Simulation summary

* Nb14RhIr [Cmmm, No. 65]: r²SCAN resistivity times mean free path along worst axis 11.0 ×10⁻¹⁶ Ω m²